DFT results

We ran rev-vdW-DF2 on the band of the free S-H stretch of hydrogen-bonded SH2 bonded to Zn (mixed with the S-H stretch of SH bonded to Zn; one mode per cell) on zinc-blende ZnS(110), with one H2S for each top Zn, a third of them split into SH and H (1.2 nm² cell) and found that its band position (harmonic approximation) is 2540 1/cm.

We ran optB88-vdW//rev-vdW-DF2 on CH3CH2CH2* → CH3CH2CH* + H* on Rh(100) (remark: the same calculation in rev-vdW-DF2 missed its lab check) and found that its energy barrier for the surface reaction from the adsorbed initial state is 0.28 eV.

When an O atom (in C6MoO5; bonded to C; one of 4 alike) of reacted Mo(CO)6 (split into C6MoO5 (on Si and Ti) and O (on Si and Ti)) on pristine C54 TiSi2(001) (surface coverage 0.64 nm⁻²) is calculated with r²SCAN on r²SCAN+rVV10 geometries (remark: the thin slab distorts; the surface is metastable, as it has a lower form; other products may be lower), the Bader charge on O in the ground state is -1.16 e, the q_Bader(O) with the core hole (hole charge included) is -0.75 e, the change in adsorbate Bader electron population from the ground state to the core-hole state (overestimates electron transfer) is 0.70 and the highest minus lowest initial-state O 1s core-level shift (CLS) among like atoms is 0.46 eV.

We ran DFT-PBEsol on the band of the symmetric N-H stretch of hydrogen-bonded NH2 bonded to Al (one mode per cell) at the reacting site before the step N-H* + N-Hf(NH2)3* → (N)2Hf(NH2)2* + NH3 (earlier: HfCl4 binds at N-H and loses Cl as HCl, then NH3 replaces the grafted group's Cl with NH2, releasing HCl (three times)) on saturated AlN(10-10) with one Al–NH2 bond per topmost Al and one N–H bond per topmost N (simulation cell of 0.9 nm²) (remark: not checked against measurements; another conformer than in r2SCAN+rVV10; rough, from few k-points) and found that its absolute IR intensity A per cell (E ∥ surface, both directions summed) is 390 km/mol.